First-principles data

| Crystal | Space group | System | Functional | Remark | Result |
|---|---|---|---|---|---|
| hexagonal Au2SnBi | P-6m2 | - | r2SCAN+SOC | doubtful | mean Fermi velocity ⟨v_F⟩ 8.123 10⁵ m/s |
| cubic Zr6In2N | Fm-3m | - | DFT (LDA) | doubtful: it includes the strain energy of another functional's geometry | formation energy from the elements -0.70 eV atom⁻¹ |
| trigonal Ti2N | P-3m1 | neutral vacant Ti site, calculated in a cell of 27 atoms | DFT-r2SCAN | - | average outward relaxation of the first-neighbor shell around the defect 0.101 Å; maximum host-atom displacement 0.102 Å |
| Ti4Zr2C5 | R-3m | - | r2SCAN+SOC | - | density of states N(E) averaged over approximately E_F ± 0.4 eV 0.468 states/eV per atom |
| hexagonal Ni3In | - | - | DFT-r2SCAN | doubtful: the average over energy may be far from the value at the Fermi level itself, and can even change the other way | spin polarisation near the Fermi level -40.38 % |
| K2MgH3F | Immm | (100) surface, 9.9 Å film | DFT-HSE06 | - | EA 0.80 eV |
| orthorhombic YB | Cmcm | neutral H at an interstitial site, calculated in a cell of 36 atoms | vdW-DF3-opt2 | - | density of states N(E) averaged over approximately E_F ± 0.4 eV 0.663 states/eV per atom |
| monoclinic Au4Cu5Zn(010) slab | C2/m | 7.7-Å-thick slab | DFT-PBEsol | - | surface energy per unit area 1.46 J m⁻² |